Computed values

Crystal & Space group & Method & Shear modulus (Hill average) [GPa] & Young's modulus (Hill average) [GPa] & Elastic constant C11 [GPa] & Elastic constant C12 [GPa] & Elastic constant C13 [GPa] & Elastic constant C33 [GPa] \\
\hline
AlGaFe & I4mm & DFT-PBEsol & 99.62 & 247.3 & 252.5 & 117.7 & 118.0 & 224.5 \\